| crystal | system | theory | remark | result |
|---|---|---|---|---|
| the reaction HCHO* → CH2* + O* on Ru(0001) precovered with 0.6 cymene per nm² | 1.59 nm² cell, cymene: p-cymene | harmonic transition-state theory on RPBE//rev-vdW-DF2 | any barrier to entering the layer is left out | log₁₀ of the reaction probability per gas-surface collision at 300 °C, without blocking by the layer -7.2 |
| Co(CH2CHCH2)(CO)3* → Co(CH2CHCH2)(CO)2* + CO* on the (100) face of CoSi, Co/Si-terminated, with 2.6 CH2CHCH2 nm⁻² preadsorbed | lateral cell area: 1.56 nm² | harmonic transition-state theory on optB88-vdW//rev-vdW-DF2 | the same calculation in rev-vdW-DF2 missed its lab check on clean surfaces' barriers; the barrier may be too high, as the path starts above the reactants' lowest state; any barrier to entering the layer is left out; may be too fast, as any rise to the separated fragments isn't counted | log₁₀ of the reaction probability per gas-surface collision at 300 °C, without blocking by the layer -1.3 |
| MoOCl4(ads) → MoCl4(ads) + O(ads) on Mo(321) at an Al precoverage of 5.4 nm⁻² | lateral cell area: 1.11 nm² | harmonic transition-state theory on r2SCAN+rVV10//rev-vdW-DF2 | the same calculation in rev-vdW-DF2 missed its lab check on clean surfaces' barriers; may be too fast, as any rise to the separated fragments isn't counted | log10 γ at 300 °C, γ = reaction probability per gas-surface collision 0.0 |
| CH3CH(CH3)OH* → CH3CH(CH3)O* + H* on Rh(111) at a MeCp precoverage of 1.9 nm⁻² | lateral cell area: 1.57 nm² | harmonic transition-state theory on RPBE//rev-vdW-DF2 | any barrier to entering the layer is left out; may be too fast, as any rise to the separated fragments isn't counted | log₁₀ of the reaction probability per gas-surface collision at 300 °C, without blocking by the layer -12.2 |
| reaction Ir(MeCp)(chd)* → Ir(chd)* + (MeCp)* on Ir(211) precovered with 7.7 NH per nm² | 1.82 nm² cell, chd: 1,3-cyclohexadiene | harmonic transition-state theory on rev-vdW-DF2 | this method missed its lab check on clean surfaces' barriers; the barrier may be far too high, as the path may not begin at the reactant's lowest pose; may be too fast, as any rise to the separated fragments isn't counted | log₁₀ of the reaction probability per gas-surface collision at 300 °C, without blocking by the layer 0.0 |
| surface reaction SiH4* → SiH3* + H* on the silicon-terminated (111) face of C54-phase TiSi2 at an initial CH3 coverage of 10.3 per nm² | lateral cell area: 1.36 nm² | harmonic transition-state theory on r2SCAN+rVV10//rev-vdW-DF2 | the same calculation in rev-vdW-DF2 missed its lab check on clean surfaces' barriers; the layer has a lower arrangement that the search missed; the surface itself rearranges; may include a further rebuilding of the surface | log₁₀ of the reaction probability per gas-surface collision at 300 °C, without blocking by the layer -8.6 |
| bond cleavage in AlH(CH3)2* yielding Al(CH3)2* and H* on the Al/Sc-terminated (111) facet of Al3Sc decorated with Sc adatoms at 10.3 nm⁻² | lateral cell area: 1.16 nm² | harmonic transition-state theory on RPBE//rev-vdW-DF2 | - | log10 γ at 300 °C, γ = reaction probability per gas-surface collision 0.0 |
| AlH(CH3)2* → AlH(CH3)* + CH3* on the (110) face of IrAl, Al/Ir-terminated, with 2.9 PF3 nm⁻² preadsorbed | lateral cell area: 1.02 nm² | harmonic transition-state theory on r2SCAN+rVV10//rev-vdW-DF2 | the same calculation in rev-vdW-DF2 missed its lab check on clean surfaces' barriers; the layer rearranges into a higher form than its reference, and a lower one may exist | log₁₀ of the reaction probability per gas-surface collision at 300 °C, without blocking by the layer 0.0 |
| reaction SiH3N(CH3)2* → N(CH3)2* + SiH3* on Si-terminated PtSi(011) (axes b < a < c) precovered with 3.8 PF3 per nm² | lateral cell area: 1.58 nm² | harmonic transition-state theory on rev-vdW-DF2 | this method missed its lab check on clean surfaces' barriers; the barrier may be far too high, as the path may not begin at the reactant's lowest pose; counts from the reactant's rearranged layer; the top may be too high, as its layer is in a higher form than the reactant's; any barrier to entering the layer is left out; may be too fast, as any rise to the separated fragments isn't counted | log₁₀ of the reaction probability per gas-surface collision at 300 °C, without blocking by the layer -4.9 |
| the reaction Al(N(CH3)2)3* → Al(N(CH3)2)2* + N(CH3)2* on Al-terminated θ-CuAl2(001) precovered with 1.1 iPr-amd per nm² | 1.83 nm² cell, iPr-amd: N,N'-diisopropylacetamidinate | harmonic transition-state theory on rev-vdW-DF2 | this method missed its lab check on clean surfaces' barriers; may be too fast, as any rise to the separated fragments isn't counted | log₁₀ of the reaction probability per gas-surface collision at 300 °C, without blocking by the layer 0.0 |
| SiCl4* dissociation to SiCl3* + Cl* on the (111) face of Si-terminated CoSi2 carrying 1.3 ⁱPr-amd per nm² | 1.49 nm² cell, iPr-amd: N,N'-diisopropylacetamidinate | harmonic transition-state theory on RPBE//rev-vdW-DF2 | the saddle is mainly another motion than the bond's breaking; may be too fast, as any rise to the separated fragments isn't counted | log₁₀ of the reaction probability per gas-surface collision at 300 °C, without blocking by the layer -25.4 |
| the reaction Ru(EtCp)2* → Ru(cyclo[C(CHCH3)CHCHCHCH])(EtCp)* + H* on Al-terminated RuAl(100) precovered with 22.3 Ru per nm² | 1.61 nm² cell | harmonic transition-state theory on rev-vdW-DF2 | this method missed its lab check on clean surfaces' barriers; the search may have missed a lower arrangement of the layer; may be too fast, as any rise to the separated fragments isn't counted | log10 γ at 300 °C, γ = reaction probability per gas-surface collision 0.0 |
| SiH2I2* dissociation into SiHI2* and H* on Si-terminated NbSi2(10-12) with 5.2 preadsorbed I atoms per nm² | lateral cell area: 1.53 nm² | harmonic transition-state theory on r2SCAN+rVV10//rev-vdW-DF2 | the same calculation in rev-vdW-DF2 missed its lab check on clean surfaces' barriers; the surface itself rearranges; any barrier to entering the layer is left out | log₁₀ of the reaction probability per gas-surface collision at 300 °C, without blocking by the layer -5.1 |
| the reaction AlCl3* → AlCl2* + Cl* on Al-terminated Al3Ti(110) precovered with 3.6 CH3CH(CH3)O per nm² | 1.4 nm² cell | harmonic transition-state theory on RPBE//rev-vdW-DF2 | the layer rearranges into a higher form than its reference, and a lower one may exist; no saddle was found on the path; may be too fast, as any rise to the separated fragments isn't counted | log₁₀ of the reaction probability per gas-surface collision at 300 °C, without blocking by the layer -5.4 |
| reaction TiI4* → TiI3* + I* on Al-terminated γ-TiAl(110) precovered with 17.5 Al per nm² | lateral cell area: 1.37 nm² | harmonic transition-state theory on rev-vdW-DF2 | this method missed its lab check on clean surfaces' barriers; may be too fast, as any rise to the separated fragments isn't counted; DFT didn't follow the whole path | log10 γ at 300 °C, γ = reaction probability per gas-surface collision 0.0 |
| elementary step SiHCl3* → SiHCl2* + Cl* on the Cl-precovered (7.9 per nm²) Si-terminated TaSi2(10-12) surface | lateral cell area: 1.53 nm² | harmonic transition-state theory on r2SCAN+rVV10//rev-vdW-DF2 | the same calculation in rev-vdW-DF2 missed its lab check on clean surfaces' barriers; the layer has a lower arrangement that the search missed; the surface itself rearranges; counts from the reactant's rearranged layer; the top may be too high, as its layer is in a higher form than the reactant's; may include a further rebuilding of the surface; may be too fast, as any rise to the separated fragments isn't counted | log₁₀ of the reaction probability per gas-surface collision at 300 °C, without blocking by the layer -21.2 |
| Si3H8* → SiH3SiHSiH3* + H* on Ru/Si-terminated RuSi(110) (CsCl-type) with 12.3 O per nm² already adsorbed | lateral cell area: 0.97 nm² | harmonic transition-state theory on optB88-vdW//rev-vdW-DF2 | the same calculation in rev-vdW-DF2 missed its lab check on clean surfaces' barriers; the layer has a lower arrangement that the search missed; the barrier may be too high, as the path starts above the reactants' lowest state; the surface itself rearranges; counts from the reactant's rearranged layer; the top may be too high, as its layer is in a higher form than the reactant's; the search may have missed a lower arrangement of the layer; may include a further rebuilding of the surface; a lower path, on which other bonds change too, may exist; any barrier to entering the layer is left out | log₁₀ of the reaction probability per gas-surface collision at 300 °C, without blocking by the layer -5.4 |
| MoI4* dissociation into MoI3* and I* on Si-terminated Mo3Si(110) with 7.4 preadsorbed Cl atoms per nm² | lateral cell area: 1.35 nm² | harmonic transition-state theory on optB88-vdW//rev-vdW-DF2 | the same calculation in rev-vdW-DF2 missed its lab check on clean surfaces' barriers; the layer rearranges into a higher form than its reference, and a lower one may exist; any barrier to entering the layer is left out; may be too fast, as any rise to the separated fragments isn't counted | log₁₀ of the reaction probability per gas-surface collision at 300 °C, without blocking by the layer 0.0 |
| reaction Ni(iPr-amd)2* → Ni(iPr-amd)* + iPr-amd* on Ni/Si-terminated NiSi(111) precovered with 0.6 iPr-amd per nm² | 1.54 nm² cell, iPr-amd: N,N'-diisopropylacetamidinate | harmonic transition-state theory on RPBE//rev-vdW-DF2 | the surface itself rearranges; the layer rearranges into a higher form than its reference, and a lower one may exist; DFT didn't follow the whole path; may be too fast, as any rise to the separated fragments isn't counted | log₁₀ of the reaction probability per gas-surface collision at 300 °C, without blocking by the layer -35.8 |